DFT results

* CaMgSi4 [Immm, #71]: r2SCAN net magnetic moment 0.00 μB per atom
* ScMnNi2 (211) [P4/mmm, #123]: r2SCAN surface energy 1.70 J/m²
* Hf3Al4C6 [R-3m, #166]: r2SCAN shear modulus 151 GPa, Young's modulus 363 GPa
* LuInS2 [R-3m]: HSE06 calculated least direct gap 2.55 eV
* PtPSCl [Pc, #7]: r2SCAN density 5.20 g/cm³, energy above competing phases -52 meV/atom, cohesive energy 4.07 eV/atom
* ordered Ga0.5Al0.5SiAs [P6_3mc, #186]: HSE06 with spin-orbit coupling where it matters, at 300 K density-of-states mass of the electrons in HSE06 2.29 mₑ
* half-Heusler MgAuSn: r2SCAN, for the best-conducting or the mean polarisation energy of the lowest plasmon for the best-conducting or the mean polarisation 2.16 eV
* Ta3Nb2C4N [C2/m]: r2SCAN volume 11.1 Å³ per atom
* Mg5Ag2Sb4 (110) [P-42m, #111]: r2SCAN surface energy 0.47 J/m²
* KNaSn2Cl6 [R3], (11-23) surface: r2SCAN+rVV10 (remark: perhaps lowered by a distortion) surface energy 0.21 J/m²
* MAX-phase Ti2GaN (10-10): PBEsol surface energy 1.90 J/m²
* KInHf2N4 (0001) [R-3m, #166]: r2SCAN (remark: may be polar) surface energy 1.94 J/m²